Calculated properties

r2SCAN+U+rVV10 run on TlCoInCl6 (C2) finished: electron effective mass for density of states calculations = 11 mₑ, N_C (300 K) = 9.8e+20 per cm³, splitting between the lowest CB and the next like-spin CB = 0.57 eV, hole effective mass = 1.3 mₑ, effective hole mass for density of states calculations = 1.9 mₑ, effective valence band density of states (300 K) = 6.4e+19 per cm³
DFT (r2SCAN) run on Ca4PdN2 (Cmcm) finished: electron effective mass for density of states calculations = 1.2 mₑ, N_C (300 K) = 3.2e+19 per cm³, energy separation between the two lowest conduction bands = 0.01 eV, hole effective mass = 0.57 mₑ, effective hole mass for density of states calculations = 3.5 mₑ, effective valence band density of states (300 K) = 1.6e+20 per cm³
DFT (r2SCAN) run on tetragonal K₃IO₅ (P4/nmm) finished: electron effective mass for density of states calculations = 0.74 mₑ, N_C (300 K) = 1.6e+19 per cm³, energy separation between the two lowest conduction bands = 0.44 eV, hole effective mass = 4.9 mₑ, effective hole mass for density of states calculations = 6.3 mₑ, effective valence band density of states (300 K) = 3.9e+20 per cm³
r2SCAN+rVV10 run on rhombohedral BiInSe₂ (R3m) finished: electron effective mass for density of states calculations = 0.62 mₑ, N_C (300 K) = 1.2e+19 per cm³, energy separation between the two lowest conduction bands = 1.04 eV, hole effective mass = 0.26 mₑ, effective hole mass for density of states calculations = 0.55 mₑ, effective valence band density of states (300 K) = 1e+19 per cm³
r2SCAN+rVV10 run on C24H26Cl14N4Si (C2/m) finished: electron effective mass for density of states calculations = 10 mₑ, N_C (300 K) = 8.1e+20 per cm³, energy separation between the two lowest conduction bands = 0.25 eV, hole effective mass = 14 mₑ, effective hole mass for density of states calculations = 11 mₑ, effective valence band density of states (300 K) = 8.9e+20 per cm³
r2SCAN+rVV10 run on monoclinic C₁₂H₂₀N₂O₂S (P2₁) finished: electron effective mass for density of states calculations = 6.2 mₑ, N_C (300 K) = 3.8e+20 per cm³, energy separation between the two lowest conduction bands = 0.00 eV, hole effective mass = 9.0 mₑ, effective hole mass for density of states calculations = 10 mₑ, effective valence band density of states (300 K) = 8e+20 per cm³
DFT (r2SCAN) run on monoclinic YAgSnS₃ (C2/m) finished: electron effective mass for density of states calculations = 0.31 mₑ, N_C (300 K) = 4.3e+18 per cm³, energy separation between the two lowest conduction bands = 0.63 eV, hole effective mass = 0.38 mₑ, effective hole mass for density of states calculations = 0.41 mₑ, effective valence band density of states (300 K) = 6.5e+18 per cm³
DFT (r2SCAN) run on tetragonal Ba₄CaZr₅O₁₅ (P4/m) finished: electron effective mass for density of states calculations = 1.5 mₑ, N_C (300 K) = 4.4e+19 per cm³, energy separation between the two lowest conduction bands = 0.00 eV, hole effective mass = 2.2 mₑ, effective hole mass for density of states calculations = 6.3 mₑ, effective valence band density of states (300 K) = 4e+20 per cm³
DFT (r2SCAN) run on orthorhombic CuScHfS₄ (Imma) finished: electron effective mass for density of states calculations = 0.19 mₑ, N_C (300 K) = 2.2e+18 per cm³, energy separation between the two lowest conduction bands = 0.43 eV, hole effective mass = 0.64 mₑ, effective hole mass for density of states calculations = 0.84 mₑ, effective valence band density of states (300 K) = 1.9e+19 per cm³
r2SCAN+U run on monoclinic Na₂Fe(AsO₄)(CO₃) (P2₁/m) finished: electron effective mass for density of states calculations = 12 mₑ, N_C (300 K) = 1.1e+21 per cm³, splitting between the lowest CB and the next like-spin CB = 0.02 eV, effective hole mass for density of states calculations = 17 mₑ, effective valence band density of states (300 K) = 1.7e+21 per cm³, energy offset ΔE to the next same-spin valence band = 0.00 eV
r2SCAN+rVV10 run on BaCr2Se4 (Pmmn) finished: electron effective mass for density of states calculations = 5.8 mₑ, N_C (300 K) = 3.5e+20 per cm³, splitting between the lowest CB and the next like-spin CB = 0.00 eV, hole effective mass = 2.3 mₑ, effective hole mass for density of states calculations = 2.8 mₑ, effective valence band density of states (300 K) = 1.2e+20 per cm³
DFT (r2SCAN) run on monoclinic IrP₃O₉ (Cc) finished: electron effective mass for density of states calculations = 11 mₑ, N_C (300 K) = 9.7e+20 per cm³, energy separation between the two lowest conduction bands = 0.00 eV, hole effective mass = 5.4 mₑ, effective hole mass for density of states calculations = 6.1 mₑ, effective valence band density of states (300 K) = 3.8e+20 per cm³
r2SCAN+rVV10 run on monoclinic CsPb₂BiBr₈ (P2/m) finished: electron effective mass for density of states calculations = 2.5 mₑ, N_C (300 K) = 1e+20 per cm³, energy separation between the two lowest conduction bands = 0.14 eV, hole effective mass = 0.98 mₑ, effective hole mass for density of states calculations = 0.96 mₑ, effective valence band density of states (300 K) = 2.4e+19 per cm³
r2SCAN+U run on triclinic Mg₇NiSi₄O₁₆ (P1̄) finished: electron effective mass for density of states calculations = 12 mₑ, N_C (300 K) = 1e+21 per cm³, splitting between the lowest CB and the next like-spin CB = 0.02 eV, exchange splitting between the conduction band minima of the two spin channels = 0.70 eV, hole effective mass = 6.3 mₑ, effective hole mass for density of states calculations = 5.5 mₑ
r2SCAN+rVV10 run on CsBa2SnS4Cl (I4/mcm) finished: electron effective mass for density of states calculations = 0.68 mₑ, N_C (300 K) = 1.4e+19 per cm³, energy separation between the two lowest conduction bands = 0.42 eV, hole effective mass = 1.6 mₑ, effective hole mass for density of states calculations = 3.4 mₑ, effective valence band density of states (300 K) = 1.6e+20 per cm³
r2SCAN+rVV10 run on trigonal RbSrLaBr₆ (P3̄1c) finished: electron effective mass for density of states calculations = 40 mₑ, N_C (300 K) = 6.5e+21 per cm³, energy separation between the two lowest conduction bands = 0.00 eV, hole effective mass = 5.0 mₑ, effective hole mass for density of states calculations = 10 mₑ, effective valence band density of states (300 K) = 8.5e+20 per cm³
r2SCAN+U run on olivine lithium nickel phosphate finished: electron effective mass for density of states calculations = 11 mₑ, N_C (300 K) = 9.8e+20 per cm³, splitting between the lowest CB and the next like-spin CB = 0.00 eV, hole effective mass = 6.2 mₑ, effective hole mass for density of states calculations = 12 mₑ, effective valence band density of states (300 K) = 1e+21 per cm³
r2SCAN+rVV10 run on rhombohedral Na₂AgScCl₆ (R3) finished: electron effective mass for density of states calculations = 4.5 mₑ, N_C (300 K) = 2.4e+20 per cm³, energy separation between the two lowest conduction bands = 0.13 eV, hole effective mass = 5.3 mₑ, effective hole mass for density of states calculations = 11 mₑ, effective valence band density of states (300 K) = 9.4e+20 per cm³
r2SCAN+U run on Li2ZnMn3O8 (P213) finished: electron effective mass for density of states calculations = 1.7 mₑ, N_C (300 K) = 5.4e+19 per cm³, splitting between the lowest CB and the next like-spin CB = 0.00 eV, exchange splitting between the conduction band minima of the two spin channels = 0.82 eV, hole effective mass = 14 mₑ, effective hole mass for density of states calculations = 12 mₑ
r2SCAN+rVV10 run on rhombohedral nickel phosphorus trisulfide (R3̄) finished: electron effective mass for density of states calculations = 6.1 mₑ, N_C (300 K) = 3.8e+20 per cm³, splitting between the lowest CB and the next like-spin CB = 0.03 eV, hole effective mass = 2.1 mₑ, effective hole mass for density of states calculations = 3.2 mₑ, effective valence band density of states (300 K) = 1.4e+20 per cm³
r2SCAN+rVV10 run on tetragonal Cu₂MgI₄ (P4̄2m) finished: electron effective mass for density of states calculations = 0.24 mₑ, N_C (300 K) = 3e+18 per cm³, energy separation between the two lowest conduction bands = 0.72 eV, hole effective mass = 1.5 mₑ, effective hole mass for density of states calculations = 3.0 mₑ, effective valence band density of states (300 K) = 1.3e+20 per cm³
r2SCAN+rVV10 run on trigonal KMgPuBr₆ (P3̄1c) finished: electron effective mass for density of states calculations = 12 mₑ, N_C (300 K) = 1e+21 per cm³, splitting between the lowest CB and the next like-spin CB = 0.00 eV, exchange splitting between the conduction band minima of the two spin channels = 1.69 eV, effective hole mass for density of states calculations = 22 mₑ, effective valence band density of states (300 K) = 2.7e+21 per cm³
DFT (r2SCAN) run on phase II cesium nitrate finished: electron effective mass for density of states calculations = 9.5 mₑ, N_C (300 K) = 7.4e+20 per cm³, energy separation between the two lowest conduction bands = 0.00 eV, effective hole mass for density of states calculations = 42 mₑ, effective valence band density of states (300 K) = 6.8e+21 per cm³, energy separation between the two highest valence bands = 0.00 eV
r2SCAN+rVV10 run on cubic K₈TiP₄ (Fd3̄m) finished: electron effective mass for density of states calculations = 1.5 mₑ, N_C (300 K) = 4.8e+19 per cm³, energy separation between the two lowest conduction bands = 0.46 eV, hole effective mass = 2.1 mₑ, effective hole mass for density of states calculations = 5.8 mₑ, effective valence band density of states (300 K) = 3.5e+20 per cm³
r2SCAN+U run on orthorhombic CsUWO₆ (Imma) finished: electron effective mass for density of states calculations = 1.7 mₑ, N_C (300 K) = 5.5e+19 per cm³, splitting between the lowest CB and the next like-spin CB = 0.00 eV, effective hole mass for density of states calculations = 38 mₑ, effective valence band density of states (300 K) = 5.9e+21 per cm³, energy offset ΔE to the next same-spin valence band = 0.00 eV
DFT (r2SCAN) run on Ag3AsS4 (P-43n) finished: electron effective mass for density of states calculations = 0.23 mₑ, N_C (300 K) = 2.8e+18 per cm³, energy separation between the two lowest conduction bands = 0.31 eV, hole effective mass = 1.0 mₑ, effective hole mass for density of states calculations = 3.5 mₑ, effective valence band density of states (300 K) = 1.6e+20 per cm³
DFT (r2SCAN) run on Ca3N2 (P-3m1) finished: electron effective mass for density of states calculations = 1.9 mₑ, N_C (300 K) = 6.5e+19 per cm³, energy separation between the two lowest conduction bands = 1.58 eV, hole effective mass = 2.4 mₑ, effective hole mass for density of states calculations = 6.8 mₑ, effective valence band density of states (300 K) = 4.5e+20 per cm³
DFT (r2SCAN) run on Na3LiAg4Cl8 (R-3m) finished: electron effective mass for density of states calculations = 0.39 mₑ, N_C (300 K) = 6e+18 per cm³, energy separation between the two lowest conduction bands = 1.39 eV, hole effective mass = 2.8 mₑ, effective hole mass for density of states calculations = 6.9 mₑ, effective valence band density of states (300 K) = 4.6e+20 per cm³
r2SCAN+rVV10 run on tetragonal ordered CsI₀.₂Br₀.₈ (I4/mmm) finished: electron effective mass for density of states calculations = 0.38 mₑ, N_C (300 K) = 6e+18 per cm³, energy separation between the two lowest conduction bands = 0.32 eV, hole effective mass = 1.6 mₑ, effective hole mass for density of states calculations = 3.8 mₑ, effective valence band density of states (300 K) = 1.8e+20 per cm³
DFT (r2SCAN) run on monoclinic Sr₂PdTeO₆ (C2/m) finished: electron effective mass for density of states calculations = 5.9 mₑ, N_C (300 K) = 3.6e+20 per cm³, energy separation between the two lowest conduction bands = 2.24 eV, hole effective mass = 3.1 mₑ, effective hole mass for density of states calculations = 6.7 mₑ, effective valence band density of states (300 K) = 4.3e+20 per cm³
r2SCAN+U run on MnInCrO4 (Imma) finished: electron effective mass for density of states calculations = 0.36 mₑ, N_C (300 K) = 5.4e+18 per cm³, splitting between the lowest CB and the next like-spin CB = 0.96 eV, hole effective mass = 8.1 mₑ, effective hole mass for density of states calculations = 6.3 mₑ, effective valence band density of states (300 K) = 3.9e+20 per cm³
DFT (r2SCAN) run on TlCrGeS3 (P21/m) finished: electron effective mass for density of states calculations = 1.3 mₑ, N_C (300 K) = 3.6e+19 per cm³, splitting between the lowest CB and the next like-spin CB = 0.00 eV, exchange splitting between the conduction band minima of the two spin channels = 0.40 eV, hole effective mass = 0.56 mₑ, effective hole mass for density of states calculations = 0.75 mₑ